Relaxed structures from a DFT study of CH3C(CH2)OH adsorbed on Ir(100)

They can include metastable forms and reference structures, such as a clean host or a free molecule. Learned potentials proposed many of the starting structures, and made any amorphous part.

A slab (C3H6Ir80O), relaxed in rev-vdW-DF2 with the first 48 atoms held:
90
Lattice="10.9144 0 0 0 10.9144 0 0 0 25" pbc="T T F"
Ir 0 0 6
Ir 2.729 0 6
Ir 5.457 0 6
Ir 8.186 0 6
Ir 0 2.729 6
Ir 2.729 2.729 6
Ir 5.457 2.729 6
Ir 8.186 2.729 6
Ir 0 5.457 6
Ir 2.729 5.457 6
Ir 5.457 5.457 6
Ir 8.186 5.457 6
Ir 0 8.186 6
Ir 2.729 8.186 6
Ir 5.457 8.186 6
Ir 8.186 8.186 6
Ir 1.364 1.364 7.929
Ir 4.093 1.364 7.929
Ir 6.822 1.364 7.929
Ir 9.55 1.364 7.929
Ir 1.364 4.093 7.929
Ir 4.093 4.093 7.929
Ir 6.822 4.093 7.929
Ir 9.55 4.093 7.929
Ir 1.364 6.822 7.929
Ir 4.093 6.822 7.929
Ir 6.822 6.822 7.929
Ir 9.55 6.822 7.929
Ir 1.364 9.55 7.929
Ir 4.093 9.55 7.929
Ir 6.822 9.55 7.929
Ir 9.55 9.55 7.929
Ir 0 0 9.859
Ir 2.729 0 9.859
Ir 5.457 0 9.859
Ir 8.186 0 9.859
Ir 0 2.729 9.859
Ir 2.729 2.729 9.859
Ir 5.457 2.729 9.859
Ir 8.186 2.729 9.859
Ir 0 5.457 9.859
Ir 2.729 5.457 9.859
Ir 5.457 5.457 9.859
Ir 8.186 5.457 9.859
Ir 0 8.186 9.859
Ir 2.729 8.186 9.859
Ir 5.457 8.186 9.859
Ir 8.186 8.186 9.859
Ir 1.368 1.372 11.816
Ir 4.092 1.365 11.818
Ir 6.817 1.36 11.813
Ir 9.55 1.363 11.812
Ir 1.359 4.099 11.836
Ir 4.087 4.092 11.818
Ir 6.818 4.089 11.822
Ir 9.553 4.091 11.825
Ir 1.361 6.813 11.831
Ir 4.09 6.821 11.816
Ir 6.82 6.819 11.826
Ir 9.552 6.827 11.823
Ir 6.835 9.532 11.837
Ir 9.54 9.544 11.826
Ir 1.366 9.555 11.809
Ir 4.098 9.558 11.812
Ir 0.002 0.007 13.636
Ir 2.728 0.001 13.638
Ir 5.457 0.001 13.642
Ir 8.186 0.021 13.642
Ir 2.73 2.729 13.641
Ir 5.456 2.728 13.64
Ir 8.183 2.717 13.635
Ir 10.913 2.717 13.64
Ir 2.738 5.458 13.649
Ir 5.449 5.459 13.64
Ir 0.029 8.215 13.622
Ir 2.735 8.19 13.634
Ir 5.442 8.185 13.638
Ir 8.19 5.446 13.678
Ir 10.885 5.481 13.706
Ir 8.182 8.222 13.703
C 10.148 5.749 15.702
C 8.659 5.939 15.674
O 8.364 7.386 15.805
H 10.675 6.606 16.148
H 7.421 7.463 16.069
H 10.414 4.816 16.219
H 8.063 4.103 16.622
H 6.779 5.327 16.586
C 7.863 5.179 16.715
H 8.161 5.508 17.728

A slab (C3H6Ir80O), relaxed in rev-vdW-DF2 with the first 48 atoms held:
90
Lattice="10.9144 0 0 0 10.9144 0 0 0 25" pbc="T T F"
Ir 0 0 6
Ir 2.729 0 6
Ir 5.457 0 6
Ir 8.186 0 6
Ir 0 2.729 6
Ir 2.729 2.729 6
Ir 5.457 2.729 6
Ir 8.186 2.729 6
Ir 0 5.457 6
Ir 2.729 5.457 6
Ir 5.457 5.457 6
Ir 8.186 5.457 6
Ir 0 8.186 6
Ir 2.729 8.186 6
Ir 5.457 8.186 6
Ir 8.186 8.186 6
Ir 1.364 1.364 7.929
Ir 4.093 1.364 7.929
Ir 6.822 1.364 7.929
Ir 9.55 1.364 7.929
Ir 1.364 4.093 7.929
Ir 4.093 4.093 7.929
Ir 6.822 4.093 7.929
Ir 9.55 4.093 7.929
Ir 1.364 6.822 7.929
Ir 4.093 6.822 7.929
Ir 6.822 6.822 7.929
Ir 9.55 6.822 7.929
Ir 1.364 9.55 7.929
Ir 4.093 9.55 7.929
Ir 6.822 9.55 7.929
Ir 9.55 9.55 7.929
Ir 0 0 9.859
Ir 2.729 0 9.859
Ir 5.457 0 9.859
Ir 8.186 0 9.859
Ir 0 2.729 9.859
Ir 2.729 2.729 9.859
Ir 5.457 2.729 9.859
Ir 8.186 2.729 9.859
Ir 0 5.457 9.859
Ir 2.729 5.457 9.859
Ir 5.457 5.457 9.859
Ir 8.186 5.457 9.859
Ir 0 8.186 9.859
Ir 2.729 8.186 9.859
Ir 5.457 8.186 9.859
Ir 8.186 8.186 9.859
Ir 1.347 1.35 11.837
Ir 4.088 1.369 11.813
Ir 6.818 1.368 11.823
Ir 9.547 1.365 11.826
Ir 1.372 4.088 11.812
Ir 4.093 4.094 11.818
Ir 6.82 4.099 11.818
Ir 9.55 4.096 11.816
Ir 1.369 6.819 11.809
Ir 4.101 6.818 11.816
Ir 6.828 6.826 11.836
Ir 9.542 6.825 11.831
Ir 6.82 9.547 11.825
Ir 9.556 9.548 11.823
Ir 1.358 9.56 11.826
Ir 4.092 9.55 11.812
Ir 2.75 0 13.642
Ir 5.446 0.002 13.635
Ir -0.001 2.743 13.638
Ir 2.729 2.729 13.642
Ir 5.457 2.73 13.64
Ir 8.187 2.737 13.64
Ir 8.187 5.447 13.649
Ir 0.005 5.451 13.634
Ir 2.729 5.458 13.638
Ir 5.457 5.456 13.641
Ir 0.03 8.157 13.621
Ir 2.736 8.184 13.636
Ir 5.446 8.187 13.64
Ir 0.036 0.004 13.703
Ir 8.21 8.214 13.706
Ir 8.175 10.91 13.678
C 8.485 8.949 15.701
C 8.67 10.438 15.675
O 10.116 10.736 15.805
H 10.191 0.764 16.071
H 9.345 8.423 16.143
H 7.555 8.677 16.221
H 6.831 0.112 16.621
H 8.052 1.399 16.592
C 7.907 0.314 16.718
H 8.235 0.013 17.73

A slab (C3H6Ir80O), relaxed in rev-vdW-DF2 with the first 48 atoms held:
90
Lattice="10.9144 0 0 0 10.9144 0 0 0 25" pbc="T T F"
Ir 0 0 6
Ir 2.729 0 6
Ir 5.457 0 6
Ir 8.186 0 6
Ir 0 2.729 6
Ir 2.729 2.729 6
Ir 5.457 2.729 6
Ir 8.186 2.729 6
Ir 0 5.457 6
Ir 2.729 5.457 6
Ir 5.457 5.457 6
Ir 8.186 5.457 6
Ir 0 8.186 6
Ir 2.729 8.186 6
Ir 5.457 8.186 6
Ir 8.186 8.186 6
Ir 1.364 1.364 7.929
Ir 4.093 1.364 7.929
Ir 6.822 1.364 7.929
Ir 9.55 1.364 7.929
Ir 1.364 4.093 7.929
Ir 4.093 4.093 7.929
Ir 6.822 4.093 7.929
Ir 9.55 4.093 7.929
Ir 1.364 6.822 7.929
Ir 4.093 6.822 7.929
Ir 6.822 6.822 7.929
Ir 9.55 6.822 7.929
Ir 1.364 9.55 7.929
Ir 4.093 9.55 7.929
Ir 6.822 9.55 7.929
Ir 9.55 9.55 7.929
Ir 0 0 9.859
Ir 2.729 0 9.859
Ir 5.457 0 9.859
Ir 8.186 0 9.859
Ir 0 2.729 9.859
Ir 2.729 2.729 9.859
Ir 5.457 2.729 9.859
Ir 8.186 2.729 9.859
Ir 0 5.457 9.859
Ir 2.729 5.457 9.859
Ir 5.457 5.457 9.859
Ir 8.186 5.457 9.859
Ir 0 8.186 9.859
Ir 2.729 8.186 9.859
Ir 5.457 8.186 9.859
Ir 8.186 8.186 9.859
Ir 1.37 1.362 11.823
Ir 4.087 1.375 11.826
Ir 6.82 1.364 11.812
Ir 9.548 1.362 11.825
Ir 1.361 4.094 11.825
Ir 4.075 4.079 11.837
Ir 6.817 4.098 11.813
Ir 9.547 4.096 11.822
Ir 1.364 6.824 11.816
Ir 4.101 6.817 11.812
Ir 6.822 6.823 11.818
Ir 9.549 6.827 11.818
Ir 4.097 9.548 11.809
Ir 6.829 9.547 11.816
Ir 1.356 9.554 11.831
Ir 9.556 9.555 11.836
Ir 8.174 0.001 13.64
Ir 5.478 2.728 13.642
Ir 8.174 2.731 13.635
Ir 0.001 5.466 13.64
Ir 2.727 5.472 13.638
Ir 5.458 5.458 13.642
Ir 8.185 5.458 13.64
Ir 0.001 8.176 13.649
Ir 2.733 8.179 13.634
Ir 5.458 8.187 13.638
Ir 8.186 8.185 13.641
Ir 2.758 10.886 13.622
Ir 5.464 10.912 13.636
Ir 0.024 0.028 13.706
Ir 2.764 2.732 13.703
Ir 10.903 2.725 13.678
C 0.292 0.764 15.701
C 0.481 2.253 15.674
O 1.929 2.549 15.805
H 1.149 0.237 16.147
H 2.003 3.493 16.067
H 10.274 0.497 16.219
H 9.559 2.846 16.624
H 10.782 4.13 16.592
C 10.636 3.045 16.718
H 0.051 2.745 17.729

A slab (C3H6Ir80O), relaxed in rev-vdW-DF2 with the first 48 atoms held:
90
Lattice="10.9144 0 0 0 10.9144 0 0 0 25" pbc="T T F"
Ir 0 0 6
Ir 2.729 0 6
Ir 5.457 0 6
Ir 8.186 0 6
Ir 0 2.729 6
Ir 2.729 2.729 6
Ir 5.457 2.729 6
Ir 8.186 2.729 6
Ir 0 5.457 6
Ir 2.729 5.457 6
Ir 5.457 5.457 6
Ir 8.186 5.457 6
Ir 0 8.186 6
Ir 2.729 8.186 6
Ir 5.457 8.186 6
Ir 8.186 8.186 6
Ir 1.364 1.364 7.929
Ir 4.093 1.364 7.929
Ir 6.822 1.364 7.929
Ir 9.55 1.364 7.929
Ir 1.364 4.093 7.929
Ir 4.093 4.093 7.929
Ir 6.822 4.093 7.929
Ir 9.55 4.093 7.929
Ir 1.364 6.822 7.929
Ir 4.093 6.822 7.929
Ir 6.822 6.822 7.929
Ir 9.55 6.822 7.929
Ir 1.364 9.55 7.929
Ir 4.093 9.55 7.929
Ir 6.822 9.55 7.929
Ir 9.55 9.55 7.929
Ir 0 0 9.859
Ir 2.729 0 9.859
Ir 5.457 0 9.859
Ir 8.186 0 9.859
Ir 0 2.729 9.859
Ir 2.729 2.729 9.859
Ir 5.457 2.729 9.859
Ir 8.186 2.729 9.859
Ir 0 5.457 9.859
Ir 2.729 5.457 9.859
Ir 5.457 5.457 9.859
Ir 8.186 5.457 9.859
Ir 0 8.186 9.859
Ir 2.729 8.186 9.859
Ir 5.457 8.186 9.859
Ir 8.186 8.186 9.859
Ir 1.369 1.37 11.835
Ir 4.084 1.366 11.828
Ir 6.829 1.359 11.805
Ir 9.557 1.361 11.815
Ir 1.365 4.094 11.829
Ir 4.099 4.09 11.825
Ir 6.816 4.102 11.825
Ir 9.55 4.093 11.813
Ir 1.362 6.824 11.823
Ir 4.089 6.823 11.825
Ir 6.801 6.805 11.842
Ir 9.544 6.825 11.814
Ir 6.827 9.542 11.812
Ir 1.363 9.555 11.818
Ir 4.092 9.553 11.815
Ir 9.55 9.551 11.817
Ir 8.186 0 13.637
Ir 5.486 2.698 13.616
Ir 8.189 2.725 13.637
Ir 10.901 2.729 13.638
Ir 8.206 5.457 13.643
Ir 10.905 5.461 13.637
Ir -0.001 8.186 13.639
Ir 2.727 8.196 13.64
Ir 5.456 8.207 13.639
Ir 8.187 8.186 13.641
Ir 0 10.912 13.64
Ir 2.729 10.905 13.647
Ir 5.462 10.91 13.633
Ir 2.746 2.75 13.707
Ir 2.73 5.45 13.688
Ir 5.489 5.468 13.705
C 2.906 3.464 15.716
C 3.248 4.925 15.671
O 4.719 5.138 15.766
H 5.144 4.294 16.037
H 3.655 2.841 16.238
H 1.919 3.312 16.174
H 1.513 5.764 16.629
H 2.917 6.864 16.581
C 2.607 5.818 16.713
H 2.904 5.482 17.723

A slab (C3H6Ir80O), relaxed in rev-vdW-DF2 with the first 48 atoms held:
90
Lattice="10.9144 0 0 0 10.9144 0 0 0 25" pbc="T T F"
Ir 0 0 6
Ir 2.729 0 6
Ir 5.457 0 6
Ir 8.186 0 6
Ir 0 2.729 6
Ir 2.729 2.729 6
Ir 5.457 2.729 6
Ir 8.186 2.729 6
Ir 0 5.457 6
Ir 2.729 5.457 6
Ir 5.457 5.457 6
Ir 8.186 5.457 6
Ir 0 8.186 6
Ir 2.729 8.186 6
Ir 5.457 8.186 6
Ir 8.186 8.186 6
Ir 1.364 1.364 7.929
Ir 4.093 1.364 7.929
Ir 6.822 1.364 7.929
Ir 9.55 1.364 7.929
Ir 1.364 4.093 7.929
Ir 4.093 4.093 7.929
Ir 6.822 4.093 7.929
Ir 9.55 4.093 7.929
Ir 1.364 6.822 7.929
Ir 4.093 6.822 7.929
Ir 6.822 6.822 7.929
Ir 9.55 6.822 7.929
Ir 1.364 9.55 7.929
Ir 4.093 9.55 7.929
Ir 6.822 9.55 7.929
Ir 9.55 9.55 7.929
Ir 0 0 9.859
Ir 2.729 0 9.859
Ir 5.457 0 9.859
Ir 8.186 0 9.859
Ir 0 2.729 9.859
Ir 2.729 2.729 9.859
Ir 5.457 2.729 9.859
Ir 8.186 2.729 9.859
Ir 0 5.457 9.859
Ir 2.729 5.457 9.859
Ir 5.457 5.457 9.859
Ir 8.186 5.457 9.859
Ir 0 8.186 9.859
Ir 2.729 8.186 9.859
Ir 5.457 8.186 9.859
Ir 8.186 8.186 9.859
Ir 1.361 1.365 11.815
Ir 4.091 1.369 11.825
Ir 6.825 1.358 11.825
Ir 9.549 1.373 11.828
Ir 1.36 4.094 11.818
Ir 4.091 4.095 11.823
Ir 6.821 4.092 11.829
Ir 9.544 4.088 11.835
Ir 1.364 6.822 11.817
Ir 4.09 6.827 11.814
Ir 6.822 6.822 11.813
Ir 9.554 6.814 11.815
Ir 1.372 9.544 11.812
Ir 9.556 9.543 11.805
Ir 4.11 9.571 11.842
Ir 6.812 9.555 11.825
Ir 2.707 0.001 13.639
Ir 0.009 2.728 13.647
Ir 2.718 2.73 13.64
Ir 0.002 5.457 13.64
Ir 2.728 5.458 13.639
Ir 5.454 5.466 13.637
Ir 8.185 5.471 13.638
Ir 0 8.186 13.637
Ir 2.728 8.185 13.641
Ir 5.457 8.166 13.643
Ir 8.189 8.183 13.637
Ir 0.005 10.91 13.633
Ir 8.217 10.886 13.615
Ir 5.465 2.727 13.688
Ir 8.165 2.712 13.707
Ir 5.446 10.883 13.705
C 5.99 2.209 15.671
C 7.449 2.56 15.717
O 5.789 0.737 15.765
H 6.641 0.319 16.018
H 8.076 1.819 16.244
H 7.594 3.551 16.169
H 4.048 2.525 16.579
H 5.137 3.937 16.629
C 5.092 2.843 16.713
H 5.429 2.548 17.723
